First-principles data

formula & symmetry & method & result \\
\hline
Mo$_2$Pt$_3$Rh$_4$ & #12 & r2SCAN meta-GGA & absorption cross section per unit volume of a small sphere in water from 400 to 700 nm 7.3 μm²/μm³; absorption cross section per unit volume of a small sphere in water from 700 to 1350 nm 2.2 μm²/μm³ \\
Al$_3$FeNi$_2$ & #123 & r2SCAN meta-GGA & compression modulus 158 GPa \\